{"formula": "barium aluminum silicide BaAl2Si2", "sg": "Pnma", "case": "hole transport", "xc": "r2SCAN with spin–orbit coupling", "remark": "The undoped crystal's own electrons and holes change the coefficient by 10 μV/K or more up to 10²⁰ per cm³ at 300 K, up to 10²⁰ at 600 K and up to 10²¹ at 900 K, and the second set's often at heavier doping and lower temperature too. Those values, of which some even have their sign reversed, hang on the overlap, and on giving electrons and holes the same relaxation time. r2SCAN can close a real gap. HSE06 gives these bands no gap", "peak thermoelectric power factor per relaxation time at 300 K [×10¹⁰ W/(m K² s)]": 5.2, "peak thermoelectric power factor per relaxation time at 600 K [×10¹⁰ W/(m K² s)]": 12, "peak thermoelectric power factor per relaxation time at 900 K [×10¹⁰ W/(m K² s)]": 21}
{"formula": "copper indium tin sulfide CuInSnS4", "sg": "Imma", "xc": "r2SCAN meta-GGA", "root-mean-square displacement of copper atoms along a at 298 K [Å]": 0.107, "r.m.s. amplitude of vibration of copper parallel to the b axis at 298 K [Å]": 0.136, "u_rms of Cu along c at 298 K [Å]": 0.119, "root-mean-square displacement of indium atoms along a at 298 K [Å]": 0.101, "r.m.s. amplitude of vibration of indium parallel to the b axis at 298 K [Å]": 0.091, "u_rms of In along c at 298 K [Å]": 0.100}